First-principles data

r2SCAN+rVV10 predicts that NaYCl4 (space group P-1, No. 2) has a magnetization M of 0.0 μB/atom.